First-principles data

Formula & Symmetry & System & Functional & Remark & Result \\
\hline
Pb$_2$Cd$_6$Se$_5$Te$_3$ & P1, no. 1 & neutral selenium-on-lead antisite defect (next to 4 Se and 1 Te), 32-atom cell, from the pure elements & PET-OMat-S (machine-learned potential) & - & energy of formation 1.4 eV \\
niobium platinum germanide NbPtGe & P2$_1$/m, no. 11 & (010) surface plane, 3.9 Å film & HSE03 & - & WF 4.5 eV \\
Sc-Ir-Co compound Sc$_2$IrCo$_3$ & R$\bar{3}$m, no. 166 & neutral scandium-on-iridium antisite defect, 24-atom cell & optPBE-vdW & - & electronic density of states near the Fermi level (within about 0.4 eV) 1.266 states/eV per atom \\
tantalum niobium vanadium carbide Ta$_4$NbV$_3$C$_4$ & P3m1, no. 156 & neutral missing carbon atom (next to 3 Nb and 3 Ta), 48-atom cell, from the pure elements & r2SCAN+SOC & - & energy of formation 3.2 eV \\
Cu-In-Sn compound Cu$_6$InSn & P$\bar{6}$m2, no. 187 & - & r2SCAN & - & formation enthalpy 0.0 eV/atom \\
hafnium zirconium nitride Hf$_2$ZrN$_4$ & Cmcm, no. 63 & neutral missing nitrogen atom (next to 3 Hf and 2 Zr), 42-atom cell & r2SCAN+D3(BJ) & - & calculated largest energy gap near the Fermi level 0.261 eV; calculated energy gap between occupied and unoccupied states 0.000 eV \\
Au-Cu-Zn compound AuCuZn$_2$ & Pmmn, no. 59 & (100) surface plane, 6.6 Å film & r2SCAN+D3(BJ)-ATM & doubtful: it includes the strain energy of another functional's geometry & specific surface energy 1.2 J m⁻² \\
Ba-La compound BaLa$_4$ & I4/mmm, no. 139 & - & r2SCAN & - & length of lattice vector a 3.817 angstrom; cell length c 28.09 angstrom \\
In$_7$P$_3$As$_4$ & Imm2, no. 44 & neutral interstitial arsenic, 28-atom cell, from the pure elements & optPBE-vdW & doubtful: it includes the strain energy of another functional's geometry & energy of formation 2.8 eV \\
Sc3TlB & Pm-3m & neutral Sc vacancy, 35-atom cell & r2SCAN+SOC & - & electronic density of states near the Fermi level (within about 0.4 eV) 0.822 states/eV per atom \\
platinum silicide PtSi$_2$ & Fm$\bar{3}$m, no. 225 & substitutional zinc on the platinum site, 1 in 16 & PBEsol & - & substitutional energy 3.4 eV \\
SrMgS2O8 & R-3 & F substituting for O (3-fold site), 1 in 24 & r2SCAN+D3(BJ)-ATM & doubtful: it includes the strain energy of another functional's geometry & substitutional energy 1.3 eV \\